Calculated properties

At the DFT (r2SCAN) level, Zr4N5 (space group No. 79) shows a magnetic moment of 0.0 Bohr magnetons per atom.

According to an optimally tuned hybrid (PBE-based, with a spin-orbit correction), Ta2O5 (space group I41/amd) has a min. direct gap minus Eg (optimally tuned hybrid DFT) of 0.44 eV.

According to DFT (r2SCAN), Ba4Ga8Ge15 (space group No. 121) has a modulus of rigidity of 49 GPa and a Young's modulus E of 118 GPa.

According to r2SCAN+U+rVV10, Ca2Mo3O8 (space group P-1) has a maximum atomic magnetic moment μ_max of 1.08 μ_B and a magnetization of 0.13 T.